Calculated properties

Mg3Li2Si2 (R3m, no. 160)
functional: DFT (r2SCAN)
electron DOS mass mde: 0.72 m0
effective density of states at the conduction band edge at 300 K: 1.5e+19 per cm³
energy offset of the second conduction band from the first: 0.54 eV
hole mass: 0.37 m0
valence-band density-of-states effective mass: 1.6 m0
valence-band effective DOS at 300 K: 5.3e+19 per cm³

Ba4PHS2 (Imma, no. 74)
functional: r2SCAN+rVV10
electron DOS mass mde: 0.79 m0
effective density of states at the conduction band edge at 300 K: 1.8e+19 per cm³
energy offset of the second conduction band from the first: 0.00 eV
hole mass: 0.78 m0
valence-band density-of-states effective mass: 1.1 m0
valence-band effective DOS at 300 K: 2.8e+19 per cm³

Gd2H4Se (R-3m, no. 166)
functional: DFT (r2SCAN)
electron DOS mass mde: 4.4 m0
effective density of states at the conduction band edge at 300 K: 2.3e+20 per cm³
splitting between the lowest CB and the next like-spin CB: 0.02 eV
hole mass: 0.27 m0
valence-band density-of-states effective mass: 0.42 m0
valence-band effective DOS at 300 K: 6.9e+18 per cm³

Ca3As2O8 (C2/m, no. 12)
functional: DFT (r2SCAN)
electron DOS mass mde: 0.51 m0
effective density of states at the conduction band edge at 300 K: 9.2e+18 per cm³
energy offset of the second conduction band from the first: 1.63 eV
hole mass: 3.7 m0
valence-band density-of-states effective mass: 9.0 m0
valence-band effective DOS at 300 K: 6.7e+20 per cm³